With DFT-HSE06, we obtain for a two-dimensional (2D) nanosheet of Sn3GeO4 (remark: doubtful) a VBM depth below vacuum of 5.92 eV.
With PBE0@PBE, we obtain for a two-dimensional (2D) nanosheet of ε-InSe (1 layer) a VBM depth below vacuum of 6.81 eV.
Calculations on the (10-10) 2H-AlP surface (10.0 Å film) with DFT-PBE yield a VBM depth below vacuum of 5.70 eV.
With DFT-r2SCAN, we obtain for the (11-20) Ge3SSeTe surface (P3m1) (4.0 Å film) a VBM depth below vacuum of 5.24 eV.
With DFT-PBE, we obtain for the (11-20) surface of PdHfO3 (R-3) (11.0 Å film) (remark: doubtful: the cells may differ in a second way, such as a distortion that only some of them made, so their differences needn't come from the stated change) a VBM depth below vacuum of 5.81 eV.
Calculations on the (11-20) La2YLuO6 surface (P3m1) (5.6 Å film) with DFT-PBEsol yield a VBM depth below vacuum of 3.85 eV.
Calculations on the (010) SnGeO4 surface (P21212) (10.2 Å film) with DFT-PBE yield a VBM depth below vacuum of 7.45 eV.
Calculations on the (11-20) surface of ferroelectric LiTaO3 (R3c) (10.3 Å film) with PBE0@PBE yield a VBM depth below vacuum of 8.39 eV.
With DFT-PBE, we obtain for the (11-20) surface of Ga3As2Sb (P3m1) (8.2 Å film) a VBM depth below vacuum of 4.75 eV.
With r2SCAN+D3(BJ), we obtain for a two-dimensional (2D) nanosheet of CdCl2 (P-4m2) (2 layers) a VBM depth below vacuum of 8.23 eV.
With revPBE, we obtain for the (010) Na2LiN3O6 surface (Imm2) (15.4 Å film) a VBM depth below vacuum of 4.79 eV.
Calculations on the (11-20) Al2AsSb surface (R3m) (4.2 Å film) with DFT-PBEsol yield a VBM depth below vacuum of 5.40 eV.
Calculations on the (10-10) wurtzite LiCl surface (13.6 Å film) with PBE+D3(BJ) yield a VBM depth below vacuum of 7.63 eV.
Calculations on a two-dimensional (2D) nanosheet of BiSb3Te6 (Pm) (1 layer) with HSEsol yield a VBM depth below vacuum of 5.34 eV.
In experiments on Te (P3121), the ionisation energy is 4.9 eV (sum of gap and electron affinity). With DFT-PBE, we obtain for the (0001) surface of trigonal Te (P3121) (6.0 Å film) a VBM depth below vacuum of 5.62 eV.
With DFT-PBEsol, we obtain for the (001) RbFeS2 surface (C2/c) (4.8 Å film) a VBM depth below vacuum of 4.46 eV.